{"compound": "MgTi4N5", "space_group": "Immm, No. 71", "system": "(010)-oriented surface, 8.4-Å-thick slab", "method": "HSE", "remark": "doubtful: it includes the strain energy of another functional's geometry", "surface energy σ [J m-2]": 1.26}
{"compound": "Ag2HPO4 (silver hydrogen phosphate)", "space_group": "P3112, No. 151", "system": "mercury-on-silver substitution (Hg_Ag) (5-fold site), 1 in every 6 substituted", "method": "GGA-PBEsol", "substitution energy [eV]": 0.19}
{"compound": "Ti2WRu", "space_group": "P4/mmm, No. 123", "method": "MS0", "remark": "doubtful: it includes the strain energy of another functional's geometry", "E_f [eV/atom]": -0.42}
{"compound": "Ta2VO6", "space_group": "C2/m, No. 12", "method": "LDA+U", "magnetization M [μB/atom]": 0.33}
{"compound": "NbVS5", "space_group": "P21/m", "method": "rVV10", "E_f [eV/atom]": -0.97}
{"compound": "V2RhPt3", "space_group": "Pmm2, No. 25", "method": "r²SCAN", "atomic volume [Å³/atom]": 14.2}
{"compound": "Rh5Cu2", "space_group": "Immm", "method": "GGA-PBEsol", "mean density of states in a window of roughly ±0.4 eV centred on EF [states/eV per atom]": 1.273}
{"compound": "Tl2TiFCl4", "space_group": "P4/mmm", "method": "HSE", "calculated HOMO-LUMO gap [eV]": 2.239, "maximum local spin moment [Bohr magnetons]": 0.754}
{"compound": "Hf2GaN", "space_group": "R-3m", "system": "(11-20) surface, 7.9 Å film", "method": "GGA-PBEsol", "E_vac − EF [eV]": 3.54}
{"compound": "Ag3NbSe2Te2", "space_group": "Cmm2, No. 35", "system": "lead-on-silver substitution (Pb_Ag) (site 2 of 2), 1 in every 12 substituted", "method": "r²SCAN", "substitution energy [eV]": 0.93}
{"compound": "ScZrZn2", "space_group": "P4/mmm, No. 123", "system": "(110)-oriented surface, 11.5-Å-thick slab", "method": "rev-vdW-DF2", "E_vac − EF [eV]": 4.06}
{"compound": "BiSbTe3", "space_group": "C2/m, No. 12", "system": "phosphorus-on-tellurium substitution (P_Te) (next to 4 Te), P doping level: 8.33%", "method": "GGA-PBEsol", "unit cell dimension a [angstrom]": 18.75, "unit cell dimension b [angstrom]": 4.266, "unit-cell parameter c [angstrom]": 7.812, "average bond length at the dopant site (4 nearest neighbors) [angstrom]": 2.838, "change in average atomic volume [%]": -3.558}
{"compound": "MgY2S3", "space_group": "I4/mmm", "system": "(110) surface, 10.7 Å film", "method": "r²SCAN", "calculated energy gap [eV]": 0.00}
{"compound": "K2PdTe2", "space_group": "Immm, No. 71", "method": "GGA-PBEsol", "calculated energy gap [eV]": 0.34}
{"compound": "W3B", "space_group": "Cmcm, No. 63", "system": "neutral interstitial hydrogen atom (H_i), boron-rich, 24 atoms/cell", "method": "r²SCAN", "formation energy E_f [eV]": 0.11}
{"compound": "Hg2PoTe", "space_group": "P4/mmm, No. 123", "method": "GGA-PBEsol", "compression modulus [GPa]": 57}
{"compound": "Hf4MoPd3", "space_group": "P4/mmm", "system": "neutral Hf-on-Mo antisite, 32-atom cell", "method": "MGGAC", "mean density of states in a window of roughly ±0.4 eV centred on EF [states/eV per atom]": 0.852}
{"compound": "CuC4N2H4Cl2", "system": "sheet", "method": "HSE12", "calculated widest band gap in the vicinity of the Fermi level [eV]": 3.452, "calculated HOMO-LUMO gap [eV]": 3.452, "maximum local spin moment [Bohr magnetons]": 0.726}
{"compound": "Cu2Sn3Pb", "space_group": "Pn-3m, No. 224", "method": "r²SCAN+SOC", "atomic volume [Å³/atom]": 22.8}
{"compound": "GaAl3P3As", "space_group": "Amm2", "method": "DSH", "calculated widest band gap in the vicinity of the Fermi level [eV]": 2.086, "calculated HOMO-LUMO gap [eV]": 2.086}
{"compound": "GaBAs2", "space_group": "P3m1", "system": "Zn substituting for Ga, 1 in 9", "method": "r²SCAN+D4", "remark": "doubtful: it includes the strain energy of another functional's geometry", "substitution energy [eV]": 0.10}
{"compound": "In2Ga2P3As", "space_group": "Amm2", "system": "neutral Ga vacancy (next to 4 P), 32-atom cell, from the pure elements", "method": "HSE", "remark": "doubtful: it includes the strain energy of another functional's geometry", "formation energy E_f [eV]": 5.31}
{"compound": "Zn4S2SeTe", "space_group": "P-4m2", "system": "As substituting for S, 1 in 8", "method": "rev-vdW-DF2", "remark": "doubtful: it includes the strain energy of another functional's geometry", "substitution energy [eV]": 2.15}
{"compound": "FeCo4Ni4", "space_group": "I4/mmm, No. 139", "method": "r²SCAN+rVV10", "magnetization M [μB/atom]": 1.43}